Relaxed structures from a DFT study of OH adsorbed on bare tetragonal W2N(001), of the β-Mo2N type

They can include metastable forms and reference structures, such as a clean host or a free molecule. Learned potentials proposed many of the starting structures, and made any amorphous part.

A slab (32 N and 64 W atoms), relaxed in rev-vdW-DF2 with the first 48 atoms held:
96
Lattice="12.1522 0 0 0 12.1522 0 0 0 23.0943" pbc="T T F"
W 3.038 0 5.02
W 9.114 0 5.02
W 0 3.038 5.02
W 6.076 3.038 5.02
W 3.038 6.076 5.02
W 9.114 6.076 5.02
W 0 9.114 5.02
W 6.076 9.114 5.02
N 4.557 1.519 5.164
N 10.633 1.519 5.164
N 1.519 4.557 5.164
N 7.595 4.557 5.164
N 4.557 7.595 5.164
N 10.633 7.595 5.164
N 1.519 10.633 5.164
N 7.595 10.633 5.164
W 0 0 5.308
W 6.076 0 5.308
W 3.038 3.038 5.308
W 9.114 3.038 5.308
W 0 6.076 5.308
W 6.076 6.076 5.308
W 3.038 9.114 5.308
W 9.114 9.114 5.308
W 1.519 1.519 6.989
W 7.595 1.519 6.989
W 4.557 4.557 6.989
W 10.633 4.557 6.989
W 1.519 7.595 6.989
W 7.595 7.595 6.989
W 4.557 10.633 6.989
W 10.633 10.633 6.989
N 3.038 0 7.132
N 9.114 0 7.132
N 0 3.038 7.132
N 6.076 3.038 7.132
N 3.038 6.076 7.132
N 9.114 6.076 7.132
N 0 9.114 7.132
N 6.076 9.114 7.132
W 4.557 1.519 7.276
W 10.633 1.519 7.276
W 1.519 4.557 7.276
W 7.595 4.557 7.276
W 4.557 7.595 7.276
W 10.633 7.595 7.276
W 1.519 10.633 7.276
W 7.595 10.633 7.276
W 0.021 0.015 9.121
N 7.602 1.503 9.11
W 3.047 3.019 9.127
N 10.647 4.537 9.097
W 6.043 6.053 9.092
W 12.139 6.086 9.128
N 1.563 7.562 9.106
N 7.563 7.589 9.106
N 10.665 10.629 9.109
W 6.062 12.134 9.13
W 2.807 0.132 9.177
W 9.123 3.007 9.159
W 6.019 3.122 9.221
W 9.129 9.109 9.177
W 3.028 9.172 9.191
N 4.46 10.743 9.162
W 0.057 2.961 9.348
W 3.083 6.024 9.299
W 6.087 9.134 9.347
W 9.125 6.106 9.352
W 0.003 9.105 9.359
W 9.124 12.144 9.368
W 1.482 1.529 11.049
W 10.611 1.52 11.007
W 1.55 4.542 10.953
W 7.587 4.588 10.954
W 4.562 7.536 10.98
W 10.661 7.567 11.023
W 7.546 10.648 11.032
W 4.594 1.55 11.081
W 7.415 1.775 11.12
W 4.707 4.425 11.062
W 10.636 4.588 11.09
W 1.536 7.616 11.105
W 7.653 7.676 11.114
W 1.503 10.628 11.076
W 10.616 10.59 11.123
N 6.102 6.094 11.247
W 4.627 10.417 11.179
N 3.112 12.094 11.221
N 12.109 0.017 11.283
N 2.983 3.067 11.262
N 0.02 6.077 11.345
N 6.104 12.114 11.296
N 9.123 3.082 11.355
N 3.031 9.039 11.438
N 9.142 9.116 11.405
N 5.769 2.769 12.089

A slab (32 N and 64 W atoms), relaxed in vdW-DF2 with the first 48 atoms held:
96
Lattice="12.4571 0 0 0 12.4571 0 0 0 23.6739" pbc="T T F"
W 3.115 0 5.146
W 9.343 0 5.146
W 0 3.115 5.146
W 6.228 3.115 5.146
W 3.115 6.228 5.146
W 9.343 6.228 5.146
W 0 9.343 5.146
W 6.228 9.343 5.146
N 4.671 1.557 5.294
N 10.9 1.557 5.294
N 1.557 4.671 5.294
N 7.786 4.671 5.294
N 4.671 7.786 5.294
N 10.9 7.786 5.294
N 1.557 10.9 5.294
N 7.786 10.9 5.294
W 0 0 5.441
W 6.228 0 5.441
W 3.115 3.115 5.441
W 9.343 3.115 5.441
W 0 6.228 5.441
W 6.228 6.228 5.441
W 3.115 9.343 5.441
W 9.343 9.343 5.441
W 1.557 1.557 7.164
W 7.786 1.557 7.164
W 4.671 4.671 7.164
W 10.9 4.671 7.164
W 1.557 7.786 7.164
W 7.786 7.786 7.164
W 4.671 10.9 7.164
W 10.9 10.9 7.164
N 3.115 0 7.311
N 9.343 0 7.311
N 0 3.115 7.311
N 6.228 3.115 7.311
N 3.115 6.228 7.311
N 9.343 6.228 7.311
N 0 9.343 7.311
N 6.228 9.343 7.311
W 4.671 1.557 7.458
W 10.9 1.557 7.458
W 1.557 4.671 7.458
W 7.786 4.671 7.458
W 4.671 7.786 7.458
W 10.9 7.786 7.458
W 1.557 10.9 7.458
W 7.786 10.9 7.458
W 6.169 6.21 9.24
W 0.043 0.027 9.348
W 3.1 3.078 9.294
N 10.901 4.67 9.32
W 0.005 6.263 9.32
N 1.54 7.822 9.343
N 7.735 7.756 9.344
W 6.209 12.419 9.271
W 2.849 0.134 9.416
N 7.783 1.518 9.442
W 9.402 3.069 9.353
W 3.06 9.43 9.403
W 9.376 9.351 9.402
N 10.893 10.93 9.36
N 4.578 11.006 9.361
W 6.091 3.168 9.538
W 0.07 3.024 9.61
W 3.171 6.152 9.583
W 9.419 6.334 9.604
W 6.284 9.344 9.591
W 9.326 0.01 9.735
W 0.02 9.381 9.662
W 1.548 4.638 11.232
W 4.619 4.671 11.212
W 7.735 4.799 11.152
W 4.736 7.745 11.24
W 10.915 1.51 11.311
W 1.55 1.625 11.328
W 10.963 7.709 11.317
W 7.665 10.862 11.302
W 10.894 4.707 11.358
W 1.602 7.775 11.398
W 7.941 7.935 11.409
W 4.587 10.566 11.422
W 10.88 10.83 11.441
W 1.506 10.919 11.386
N 6.117 12.143 11.399
N 3.211 0.004 11.471
W 4.797 1.62 11.517
W 7.748 2.043 11.527
N 3.125 3.151 11.528
N 6.221 6.23 11.463
N 12.444 0.032 11.577
N 0.038 6.207 11.6
N 9.464 3.235 11.654
N 3.023 9.18 11.787
N 9.453 9.345 11.751
N 6.214 2.06 12.715

A slab (32 N and 64 W atoms), relaxed in RPBE with the first 48 atoms held:
96
Lattice="12.2417 0 0 0 12.2417 0 0 0 23.2645" pbc="T T F"
W 3.061 0 5.057
W 9.181 0 5.057
W 0 3.061 5.057
W 6.121 3.061 5.057
W 3.061 6.121 5.057
W 9.181 6.121 5.057
W 0 9.181 5.057
W 6.121 9.181 5.057
N 4.59 1.53 5.202
N 10.712 1.53 5.202
N 1.53 4.59 5.202
N 7.651 4.59 5.202
N 4.59 7.651 5.202
N 10.712 7.651 5.202
N 1.53 10.712 5.202
N 7.651 10.712 5.202
W 0 0 5.347
W 6.121 0 5.347
W 3.061 3.061 5.347
W 9.181 3.061 5.347
W 0 6.121 5.347
W 6.121 6.121 5.347
W 3.061 9.181 5.347
W 9.181 9.181 5.347
W 1.53 1.53 7.04
W 7.651 1.53 7.04
W 4.59 4.59 7.04
W 10.712 4.59 7.04
W 1.53 7.651 7.04
W 7.651 7.651 7.04
W 4.59 10.712 7.04
W 10.712 10.712 7.04
N 3.061 0 7.185
N 9.181 0 7.185
N 0 3.061 7.185
N 6.121 3.061 7.185
N 3.061 6.121 7.185
N 9.181 6.121 7.185
N 0 9.181 7.185
N 6.121 9.181 7.185
W 4.59 1.53 7.329
W 10.712 1.53 7.329
W 1.53 4.59 7.329
W 7.651 4.59 7.329
W 4.59 7.651 7.329
W 10.712 7.651 7.329
W 1.53 10.712 7.329
W 7.651 10.712 7.329
W 0.019 0.011 9.199
W 2.824 0.122 9.247
N 7.667 1.511 9.182
W 3.064 3.039 9.2
W 9.193 3.019 9.237
N 10.727 4.572 9.164
W 6.09 6.101 9.165
W 12.229 6.133 9.205
N 1.579 7.621 9.176
N 7.622 7.649 9.171
N 10.746 10.703 9.177
N 4.501 10.824 9.231
W 6.114 12.224 9.195
W 6.062 3.157 9.29
W 3.044 9.244 9.268
W 9.201 9.176 9.25
W 0.057 2.981 9.417
W 3.103 6.065 9.368
W 9.202 6.162 9.418
W 0.002 9.17 9.431
W 6.141 9.204 9.417
W 9.19 12.235 9.445
W 1.563 4.572 11.024
W 7.657 4.642 11.016
W 4.609 7.579 11.048
W 1.497 1.534 11.117
W 10.69 1.534 11.084
W 4.753 4.436 11.133
W 10.747 7.62 11.099
W 1.515 10.714 11.144
W 7.591 10.73 11.104
W 4.632 1.552 11.153
W 7.461 1.809 11.2
W 10.713 4.623 11.161
W 1.549 7.661 11.183
W 7.72 7.735 11.186
W 4.626 10.46 11.249
W 10.686 10.663 11.2
N 6.15 6.131 11.346
N 3.135 12.185 11.325
N 12.196 0.02 11.386
N 2.997 3.094 11.358
N 6.147 12.189 11.375
N 9.188 3.111 11.459
N 0.016 6.117 11.454
N 9.212 9.181 11.507
N 3.042 9.077 11.554
N 5.781 2.723 12.221
